Computed values

crystal; case; theory; remark; C_Q (e²qQ/h) of ⁷¹Ga [MHz]; quadrupolar asymmetry
a-InGaZnO4 model prepared by cooling at 3 K/ps; "Ga atom (bonded to 5 O; 3.65 Å from the defect) at interstitial H (charge +1; as a hydroxyl; nearest metals Zn at 2.4 Å, In at 2.6 Å, In at 2.7 Å, In at 2.8 Å and In at 2.8 Å)"; r²SCAN; "such values missed their lab check; a learned potential made the glass"; 16.3; 0.19